r2SCAN predicts that Fe₈Al in I4/mmm has a theoretical Eg of 0.0 eV. an optimally tuned hybrid with spin-orbit coupling gives Cd₄TeSe₃ in Pmm2 a theoretical Eg of 1.6 eV. HSE06 gives Mg2InPN4 in Pmn21 a theoretical Eg of 3.2 eV. HSE06+D3 predicts that In₂PbTe in I4̄2d has a theoretical Eg of 0.0 eV. r2SCAN+rVV10 gives RuAgSn4 in I422 a theoretical Eg of 0.0 eV. DD-r2SCANH with spin-orbit coupling predicts that AgMgInTe₃ in Cm has a theoretical Eg of 1.4 eV. HSE06 predicts that BaSrPb₂O₆ in Pmc2₁ has a theoretical Eg of 1.1 eV. HSE06 predicts that YCu2ScTe4 in P2/m has a theoretical Eg of 0.8 eV. HSE06 gives beta-potassium silanide a theoretical Eg of 3.1 eV. r2SCAN+rVV10 predicts that In2BiP in I-42d has a theoretical Eg of 0.0 eV. HSEsol predicts that In5As3S3 in Pmm2 has a theoretical Eg of 1.0 eV. r2SCAN0 predicts that calcium-ferrite-type CaGa₂O₄ in Pnma has a theoretical Eg of 6.6 eV. HSE06 gives vysotskite (PdS) in P42/m a theoretical Eg of 0.9 eV. In experiments on PdS (P42/m), the band gap is 1.6 eV. DD-RSH-CAM with spin-orbit coupling predicts that Ga₃AlP₄ in I4̄2m has a theoretical Eg of 2.3 eV. DD-r2SCANH with spin-orbit coupling gives SnGeO4 in I-4 a theoretical Eg of 6.8 eV. an optimally tuned hybrid with spin-orbit coupling predicts that BiScSe3 in Pnma has a theoretical Eg of 1.5 eV. r2SCAN+rVV10 predicts that AgIn₂AsTe₂ in Cc has a theoretical Eg of 0.3 eV. DD-r2SCANH with spin-orbit coupling gives TlNbB₂O₆ in Pna2₁ a theoretical Eg of 5.8 eV. HSE06 gives Ba₂ZnP₂ in Ibam a theoretical Eg of 1.2 eV. HSE06 predicts that AgV2O6 in P-1 has a theoretical Eg of 1.6 eV. HSE06 gives N₂O (laughing gas) in Pnma a theoretical Eg of 7.5 eV. HSE06 gives TiSn₃O₈ in Immm a theoretical Eg of 3.8 eV. TASK predicts that TiNb₂O₆ in P4₂nm has a theoretical Eg of 0.2 eV. HSE06 predicts that S₂N₂ (disulfur dinitride) in P2₁/c has a theoretical Eg of 3.6 eV. HSE06 predicts that Ba₃As₂P in P6̄2m has a theoretical Eg of 1.0 eV. HSE06 gives CsDyO₂ in P6₃/mmc (remark: 4f levels left out) a theoretical Eg of 4.2 eV. DD-r2SCANH with spin-orbit coupling predicts that Mg2SnSiP4 in I-4 has a theoretical Eg of 2.5 eV. HSE06 gives HgZn₂Se₃ in Cc a theoretical Eg of 1.4 eV. r2SCANh gives BaSrZr₂O₆ in P4/mmm a theoretical Eg of 4.7 eV. DD-RSH-CAM gives Ca3AlN3 in P21/c a theoretical Eg of 4.0 eV. r2SCAN+rVV10 gives Ho4Zr3O12 in P-1 (remark: 4f levels left out) a theoretical Eg of 4.7 eV. G0W0 with spin-orbit coupling gives Ba₃Rh(CN)₃ in P6₃/m a theoretical Eg of 1.3 eV.